Ti8FeCu3 (No. 123) by r²SCAN => G 63.9 GPa, E-modulus 166 GPa, Poisson's ratio 0.30, mass density 5.83 g/cm^3, modulus of hydrostatic compression 139 GPa, AU 0.61
Cu2RuGa (No. 123) by r²SCAN => G 67.3 GPa, E-modulus 180 GPa, Poisson's ratio 0.33, mass density 9.71 g/cm^3, modulus of hydrostatic compression 181 GPa, AU 2.7